Calculated properties

| crystal | symmetry | functional | ν (Hill average) | polycrystalline longitudinal elastic wave velocity vl [km s⁻¹] | transverse sound velocity vt of the polycrystalline aggregate [km s⁻¹] | Debye temperature from elastic constants [K] |
|---|---|---|---|---|---|---|
| YNiSb | F-43m | DFT (PBEsol) | 0.245 | 5.037 | 2.926 | 352.9 |